Computed values

| compound | space group | theory | formation energy from the elements [eV/atom] |
|---|---|---|---|
| Al4Ga4Mn4Zr | I4/mmm | DFT-r2SCAN | -0.30 |